Calculated properties

Formula  System  Functional  Remark  Result
S segregated at the Σ9 (221)[1-10] symmetric tilt grain boundary in bcc Mo  A = 0.89 nm² per solute  r2SCAN  only its sign was checked against measurements  ΔW_sep per solute atom (Rice-Wang), solute at the most stable site of either fracture surface, negative for embrittlement -1.83 eV; Δ(2γ_int), solute at its most stable site on either fracture surface -0.33 J/m2
molybdenum solute at the Σ7 CSL symmetric tilt boundary (321)[-111] in fcc rhodium  A = 0.81 nm² per solute  r2SCAN  only its sign was checked against measurements; the host has moments that may be an artifact  ΔW_sep per solute atom (Rice-Wang), solute at the most stable site of either fracture surface, negative for embrittlement -0.23 eV; Δ(2γ_int), solute at its most stable site on either fracture surface -0.05 J/m2
P at the Σ7 (0001) twist grain boundary in hcp Ru  A = 1.33 nm² per solute  r2SCAN  only its sign was checked against measurements  ΔW_sep per solute atom (Rice-Wang), solute at the most stable site of either fracture surface, negative for embrittlement -1.52 eV; Δ(2γ_int), solute at its most stable site on either fracture surface -0.18 J/m2
Zn dopant at the fcc-Cu Σ17[001](410) STGB  A = 0.79 nm² per solute  RPBE  only its sign in r2SCAN was checked against measurements  ΔW_sep per solute atom (Rice-Wang), solute at the most stable site of either fracture surface, negative for embrittlement -0.10 eV
Si→Al substitution (Si in place of Al) at the Σ3 (111)[1-10] symmetric tilt GB in CsCl-structure NiAl  A = 0.57 nm² per solute  PBEsol  not checked against measurements  ΔW_sep per solute atom (Rice-Wang), solute at the most stable site of either fracture surface, negative for embrittlement -0.53 eV
F at the Σ9 (114)[1-10] symmetric tilt grain boundary in fcc Ir  one solute atom per 1.25 nm²  RPBE  only its sign in r2SCAN was checked against measurements; the parted cell's thin grains changed as it relaxed  ΔW_sep per solute atom (Rice-Wang), solute at the most stable site of either fracture surface, negative for embrittlement -3.15 eV
Si replacing Al at the metastable configuration of the θ-CuAl2 Σ5 (310)[001] symmetric tilt GB  A = 0.91 nm² per solute  PBEsol  not checked against measurements  change in ideal work of separation per segregant atom, Rice-Wang thermodynamic model, segregant remaining at its as-fractured site (negative if embrittling) 0.22 eV
interstitial O at the coincidence interface of RuAl(110) with Ti-terminated TiN(111)  one solute atom per 1.64 nm², matched at 13:21 surface cells, rotated by 11.3°, TiN strained by 1.7% and -1.2%  r2SCAN  this method missed its lab check; an idealized interface, with no sites tried inside the TiN; the conductor would break within itself first  change in Griffith work of interfacial separation per solute atom (Rice-Wang, negative if embrittling), solute on the RuAl fracture surface 0.09 eV; areal change in work of separation caused by the solute (negative if embrittling), solute on the RuAl fracture surface 0.01 J/m2